We ran DFT-PBEsol on the band of the bend of CH bonded to two C and Cu (mixed with the C-C stretch of CH bonded to two C and Cu; C-C stretch of CH bonded to two C; the highest in wavenumber of 8 such; 2 modes per cell) at the reacting site after the step RuCp2 → Ru(C5H5)* + C5H5* on adsorbate-free Cu(111) (A_cell = 0.9 nm²) (remark: such values missed their lab check in r2SCAN+rVV10; the product may have lower forms) and found that its ω_harm (intensity-weighted mean) is 1368 cm-1. When an O atom (bonded to 2 In and 1 Ga; 3.09 Å from the defect) at an O vacancy with one H 4.2 Å away (charge -1; as H on metal; the missing O was bonded to 1 In and 2 Ga; the metals nearest to the vacant site are Zn at 1.7 Å, In at 1.8 Å, In at 2.3 Å, In at 2.4 Å and Ga at 3.5 Å) in amorphous multicomponent oxide with In, Ga and Zn cations in a mole ratio of 4:1:1 is calculated with DFT (r2SCAN) (remark: not checked against measurements; a learned potential made the glass; metals trap two of the electrons, and in HSE06 such forms are almost never as stable as charge +1; without the cell's charged background, about 0.2 eV higher per unit of positive charge; with the core hole its sign may differ), the O 1s binding energy shift without final-state effects, relative to the O average in the defect-free film is -0.10 eV and the ΔE_B(O 1s, initial state) with respect to the same site in the defect-free cell is 0.34 eV. We ran r2SCAN+rVV10//rev-vdW-DF2 on the reaction SiH2Cl2* → SiH2Cl* + Cl* on Ni-terminated δ-Ni2Si(100) (axes b < a < c) precovered with 5.7 Cl per nm² (lateral cell area: 1.05 nm²) (remark: the same calculation in rev-vdW-DF2 missed its lab check on clean surfaces' barriers; the layer rearranges into a higher form than its reference, and a lower one may exist; the barrier may be too high, as the path starts above the reactants' lowest state) and found that its barrier height from the adsorbed reactant to the transition state is 0.83 eV. When a C atom (bonded to 3 H and C; one of 2 alike) of intact adsorbed iPrOH on clean InP(110) (θ = 0.68 nm⁻²) is calculated with PBEsol ΔSCF on r2SCAN+rVV10 geometries (remark: its lab check passed, but had no case like this), the C 1s core ionization energy (relative to the vacuum level of the surface with no adsorbate, calibrated using one experimental peak) is 289.94 eV. We ran r2SCAN+rVV10 on layered hexagonal (held flat) AlN with Sb on 4.17% of the cation sites (stress-free, one quasi-random Al46Sb2N48 cell) and found that its volume per cation site is 19.99 Å³ and its unit-cell c/a ratio is 1.263. When a S substitutional on O in alpha-quartz GeO₂ (P3₁21) (total magnetic moment 1 μB for q = +1 and 0 μB for q = 0) is calculated with HISS (remark: the same atoms are lower as another defect; such values missed their lab check), the PL band width W(0 K) for electron capture by the +1 state is 0.54 eV and the emission linewidth at 0 K for hole capture by the 0 charge state is 0.52 eV. We ran DFT (r2SCAN) on Ni on C's site in V2AlC (P63/mmc) (remark: not checked against measurements) and found that its solution energy of Ni relative to bulk Ni and diamond is 4.86 eV. When the etch step CH3Cl(g) → CH3 (on 1 Ge) + Cl (on 1 Ge) (CH3Cl breaking its C-Cl bond) on bare Ge(111), with adatoms and rest atoms (2×2) (1.66 nm² slab model) is calculated with transition-state theory on HSE06-D3(BJ)//r2SCAN+rVV10 (remark: not checked against measurements), the common logarithm of the rate in s⁻¹ per empty site for crossing the barrier from the gas at 1 Torr and 25 °C is -5.3, the common logarithm of the rate in s⁻¹ per empty site for crossing the barrier from the gas at 1 Torr and 250 °C is -2.1, the common logarithm of the rate in s⁻¹ per empty site for crossing the barrier from the gas at 1 Torr and 600 °C is -0.1, the log10 of the elementary-step rate constant in s⁻¹ from the adsorbed state at T = 25 °C is -2.2, the log10 of the elementary-step rate constant in s⁻¹ from the adsorbed state at T = 250 °C is 3.7 and the log10 of the elementary-step rate constant in s⁻¹ from the adsorbed state at T = 600 °C is 6.8. When the band of the skeletal bend at C bonded to O and Ru (mixed with the skeletal bend at Ru bonded to six C and O; the lower in wavenumber of 2 such; one mode per cell) at the reacting site after the step Ru(chd)(CO)3 → Ru(chd)(CO)2* + CO (chd = 1,3-cyclohexadiene) on hydroxylated α-Al2O3(0001), with 15.3 bridging OH per nm² (1.4 nm² cell) is calculated with r2SCAN+rVV10 (remark: such values missed their lab check in r2SCAN+rVV10; the product may have lower forms; less sure, as it couples to atoms that were held), the ω_harm is 439 cm-1. We ran ωB97X-D3(BJ) on the gas-phase ligand exchange Ir(CH2CHCH2)(CO)3 + Zn(C2H5)2 → Ir(C2H5)(CO)3 + Zn(CH2CHCH2)(C2H5) and found that its R_Ir–C (reacting bond in reactant 1) is 2.13 Å, its first-reactant Mayer bond order for the Ir–C bond that undergoes reaction is 1.79, its Hirshfeld charge of Ir in the first reactant is 0.07 e, its reacting Zn-C bond distance in reactant 2 is 1.96 Å, its Zn-C Mayer BO (reacting bond, reactant 2) is 0.97 and its Hirshfeld charge at the Zn center of the second reactant is 0.48 e. When the overall reaction WBr₅(g) + (5/2) CH₃OH(g) = W(s) + (5/2) HCHO(g) + 5 HBr(g) is calculated with CCSD(T) with measured sublimation enthalpies, the ΔH_r at 298 K is 2.61 eV. When Y on C's site in C (Fd-3m) (charge 0, spin 1/2, about Cs symmetry, nucleus: C with 4 C at 1.50 to 1.56 Å, 2.16 Å from the atom with the most spin, mean of 2 alike) is calculated with DD-PBE0 on HSE06 geometries, the ¹³C isotropic hyperfine parameter a_iso is 8.42 MHz, the b(¹³C) (where A∥ = a + 2b) is 1.52 MHz and the net unpaired spin inside the atomic Voronoi polyhedron is 0.010 electrons. When a lone Ir adatom on 1.5% biaxially compressed Ni(111) is calculated with transition-state theory on RPBE (remark: not checked against measurements; the prefactor is assumed, and may be tenfold off; only a scale, as the barrier is under 3 kT), the rate constant k_hop(25 °C) per path, easiest direction is 1.7e+12 s⁻¹, the rate constant k_hop(100 °C) per path, easiest direction is 2.7e+12 s⁻¹, the rate constant k_hop(250 °C) per path, easiest direction is 5.1e+12 s⁻¹ and the rate constant k_hop(400 °C) per path, easiest direction is 7.8e+12 s⁻¹. We ran r2SCAN+rVV10//rev-vdW-DF2 on O₃(a) → O₂(a) + O(a) on the Rh(211) surface with a preadsorbed oxygen density of 7.5 atoms/nm² (lateral cell area: 1.07 nm²) (remark: the same calculation in rev-vdW-DF2 missed its lab check on clean surfaces' barriers; a stray imaginary mode, so a lower structure may lie near; an adsorbed state may be short-lived; it may split as it lands; the layer rearranges into a higher form than its reference, and a lower one may exist; no saddle, as the path falls straight to the products; the slab's lower magnetic state isn't used; the top lies below the separated reactants or products) and found that its ΔE_max of the proposed path vs. adsorbed reactant is -0.05 eV. When a Sb substitutional on Si in sinoite (Si₂N₂O) (total magnetic moment 0 μB for q = +1 and 1 μB for q = 0) is calculated with HISS (remark: other motions may carry the capture; such barriers missed their lab check, and real ones can be far lower), the E_b (Marcus), electron capture, q = +1 is 0.35 eV. When Na diffusion via vacancies in hexagonal palladium silicide Pd₂Si (P-62m) (replacing palladium, with a palladium-site vacancy as its partner) is calculated with RPBE on r2SCAN geometries (remark: not checked against measurements; activation energies built on it missed their lab check), the in-plane migration barrier, (001) plane is 1.01 eV, the E_m (3D), upper bound is 1.50 eV and the highest saddle-point energy for solute jumps, relative to the most stable solute–vacancy pair is 0.17 eV.